Calculated properties

* isolated slab with 12 metal-atom layers built from bulk ferroelectric Pca21 HfO₂ in the (101) orientation, uncapped clean surfaces, c-axis polar: r2SCAN+rVV10 (remark: not checked against measurements; includes the effect of the field from its faces' net charge; it may have no barrier to the lower form; only metastable) slab energy in excess of the bulk crystal divided by the total area of both surfaces 2.519 J/m², relative energy ΔE referenced to monoclinic P21/c bulk 521.6 meV per cation, ΔE above the lowest-energy configuration found for the same film 48 meV per cation
* isolated slab with 8 metal-atom layers built from bulk ferroelectric Pca21 Hf₀.₅Zr₀.₅O₂ in the (101) orientation, P along c, Hf and Zr ordered on alternate planes, F substituted for 3 O per 37 Å² on each face, 2 F per O removed: r2SCAN on r2SCAN+rVV10 geometries (remark: not checked against measurements; includes the effect of the field from its faces' net charge) excess energy normalised to surface area, averaged over both sides, taking the crystal and free HF and H₂O at 0 K as zero -0.976 J/m², energy with respect to the bulk monoclinic (P21/c) phase and isolated HF and H₂O molecules at 0 K -225.6 meV per cation, formation energy of the F-substituted slab from the clean slab and HF with loss of H₂O, per O replaced by 2 F (negative if favourable) -2.241 eV
* isolated slab with 5 metal-atom layers built from bulk ferroelectric Pca21 ZrO₂ in the (111) orientation, polar axis: c, adsorbed H₂O: 3 per face, cell area: 46 Å²: PBEsol on r2SCAN+rVV10 geometries (remark: not checked against measurements; includes the effect of the field from its faces' net charge) slab energy in excess of the bulk crystal and free H₂O at 0 K, divided by the total area of both surfaces -0.004 J/m², ΔE vs. bulk m-phase (P21/c) and free H₂O at 0 K 51.2 meV per cation